Simulation summary

At the DFT-PBEsol level, Sn substituting for Ga (site 4 of 4) in Ga2AsSb (P1) (1 in 16) (remark: doubtful) shows a substitution energy E_sub of 0.91 eV.
At the DFT-PBEsol level, Se replacing O (site 2 of 5) in K2N2O5 (#1) (1 in 20) shows a substitution energy E_sub of 2.48 eV.
According to DFT-PBEsol, Mn substituting for Cu in CuBC4N4 (P-43m) (1 in 4) has a substitution energy E_sub of 0.53 eV.
According to SevenNet-l3i5 (machine-learned potential), Au replacing Co (next to 4 Al, 4 Co and 4 Ta) in TaNbCo3Al3 (#99) (1 in 12) has a substitution energy E_sub of 0.65 eV.
According to DFT-PBEsol, Pb replacing Sn (site 2 of 3) in CaNb6Sn6 (#191) (1 in 18) has a substitution energy E_sub of 0.66 eV.
According to vdW-DF-cx, Hf replacing Sr in SrAgCu2Sb2 (#164) (1 in 4) (remark: doubtful: it includes the strain energy of another functional's geometry) has a substitution energy E_sub of 1.72 eV.
At the r²SCAN+D3(BJ) level, In replacing Sn in HfSnTe4 (#156) (1 in 4) shows a substitution energy E_sub of -0.19 eV.
At the mBEEF level, V substituting for Si in hexagonal WSi2 (P6222) (1 in 18) (remark: doubtful: it includes the strain energy of another functional's geometry) shows a substitution energy E_sub of 0.68 eV.